{"formula": "Cu", "sg": "Fm-3m", "case": "freestanding 1.07-nm-thick (100)-oriented thin film, 6 atomic layers", "xc": "r²SCAN", "density of states at the Fermi level [states/(eV atom)]": 0.298}
{"formula": "zinc-blende AlAs", "sg": "F-43m", "case": "interstitial Mg, charge +2, no free-carrier scattering, 1e20 defects/cm³", "xc": "PBEsol (partly with r2SCAN force constants) + T-matrix and Boltzmann transport", "remark": "the same calculation in r2SCAN missed its lab check on dopants that give free carriers; the defect's scattering is probably a little low", "lattice thermal conductivity at 300 K (free paths limited by boundaries to 20 nm) [W/(m K)]": 5.72, "lattice thermal conductivity at 300 K (free paths limited by boundaries to 100 nm) [W/(m K)]": 12.2, "lattice thermal conductivity at 300 K (free paths limited by boundaries to 1000 nm) [W/(m K)]": 26.1}